Computed values

4H-SiC, pair made of a carbon self-interstitial and phosphorus on the silicon site, 4H polytype, charge +1, Cs symmetry, local vibrational mode: the 3rd highest of 4, an asymmetric Si-C-Si stretch / DFT-r2SCAN (remark: the ground state's spin is unsure; may lie within the host's longitudinal optical band) / Δω_harm (¹²C→¹³C at defect C): -29.0 cm-1
zinc-blende ZnS, pair made of hydrogen in an interstitial position and sodium on the zinc site, charge 0, C3v symmetry, local vibrational mode: the 6th highest of 8, mostly of atoms other than the defect's H and Na, 2-fold degenerate, in a phonon gap / DFT-r2SCAN (remark: its lab check passed, but had no case like this) / Δω_harm (H→D at the defect): -8.6 cm-1 / H/D wavenumber ratio in the harmonic approximation on deuteration of the defect: 1.035
diamond cubic Si (Fd-3m), carbon–vacancy pair, charge -1, Cs symmetry, local vibrational mode: the highest of 2 / DFT-r2SCAN / Δω_harm (¹²C→¹³C at defect C): -24.8 cm-1
monoclinic HfO2 (P2_1/c), pair made of hydrogen in an interstitial position and fluorine in an interstitial position, charge +1, C1 symmetry, local vibrational mode: the highest of 3, mainly a stretch of O-H / DFT-r2SCAN / Δω_harm (H→D at the defect): -971.3 cm-1 / H/D wavenumber ratio in the harmonic approximation on deuteration of the defect: 1.375 / harmonic wavenumber shift Δν for ¹⁸O-for-¹⁶O substitution at one oxygen atom 0.97 Å from the defect's hydrogen: -11.1 cm-1
diamond-cubic Ge, pair made of silicon on a lattice site and nitrogen on a lattice site, at the measured lattice, charge 0, Cs symmetry, local vibrational mode: the 2nd highest of 5 / DFT-r2SCAN / change in harmonic vibrational frequency on ¹⁵N labelling of the ¹⁴N atom of the defect: -14.1 cm-1 / ²⁸Si→³⁰Si isotope shift of the harmonic frequency for the defect's Si atom: -1.4 cm-1
α-quartz SiO2 (P3_221), pair made of hydrogen in an interstitial position and an oxygen-site vacancy, charge +1, C1 symmetry, local vibrational mode: the 2nd highest of 2 found about its light atoms, a bend or wag of H across its bond to Si, in a phonon gap / DFT-r2SCAN (remark: its lab check passed, but had no case like this; further local modes may be missing; may lie within the host's longitudinal optical band) / harmonic frequency shift on substituting ³⁰Si for ²⁸Si at a neighboring site 1.47 Å from the defect H atom: -6.1 cm-1
wurtzite GaN (P63mc), Li on Ga's site next to Sn on Ga's site, charge 0, C1 symmetry, local vibrational mode: the 5th highest of 5, in a phonon gap / DFT-r2SCAN (remark: its lab check passed, but had no case like this) / change in harmonic vibrational wavenumber on substituting ⁶Li for ⁷Li in the defect: 20.4 cm-1
beta-Ga2O3 (C2/m), vacancy of Ga next to interstitial H, charge -2, at a 4-fold site of Ga, 4-fold site of Ga and a 4-fold site of Ga, C1 symmetry, local vibrational mode: the 2nd highest of 2, a bend or wag of H across its bond to O / DFT-r2SCAN / harmonic wavenumber shift Δν for ¹⁸O-for-¹⁶O substitution at one oxygen atom 0.97 Å from the defect's hydrogen: -6.3 cm-1
2H-MoS2 (P63/mmc), N on S's site next to Nb on Mo's site, 2H polytype, at the measured lattice, charge 0, Cs symmetry, local vibrational mode: the 3rd highest of 4 / DFT-r2SCAN / change in harmonic vibrational frequency on ¹⁵N labelling of the ¹⁴N atom of the defect: -17.1 cm-1
beta-Si3N4, pair made of hydrogen in an interstitial position and carbon on the silicon site, charge +1, C1 symmetry, local vibrational mode: the highest of 5, mainly a stretch of N-H / DFT-r2SCAN / Δω_harm (H→D at the defect): -979.5 cm-1 / H/D wavenumber ratio in the harmonic approximation on deuteration of the defect: 1.373 / change in harmonic vibrational frequency upon ¹⁵N labeling of one ¹⁴N located 1.00 Å from the H of the defect: -7.1 cm-1
sapphire (Al2O3), pair made of hafnium on the aluminum site and carbon on the aluminum site, charge +2, C3 symmetry, local vibrational mode: the highest of 2, 2-fold degenerate / DFT-r2SCAN (remark: its lab check passed, but had no case like this) / Δω_harm (¹²C→¹³C at defect C): -41.0 cm-1
HfZrO4 (Pc), pair made of hydrogen in an interstitial position and yttrium on the zirconium site, polar orthorhombic phase, Hf and Zr in alternate (001) planes, charge -2, C1 symmetry, local vibrational mode: the highest of 3 / DFT-r2SCAN / Δω_harm (H→D at the defect): -415.1 cm-1 / H/D wavenumber ratio in the harmonic approximation on deuteration of the defect: 1.397
zinc-blende SiGe, pair made of oxygen in an interstitial position and hydrogen in an interstitial position, an ordered alloy, charge +1, C1 symmetry, local vibrational mode: the highest of 5 found about its light atoms, mainly a stretch of O-H / DFT-r2SCAN (remark: further local modes may be missing) / Δω_harm (H→D at the defect): -928.4 cm-1 / H/D wavenumber ratio in the harmonic approximation on deuteration of the defect: 1.373 / isotopic shift in harmonic frequency when the defect's ¹⁶O is replaced by ¹⁸O: -11.3 cm-1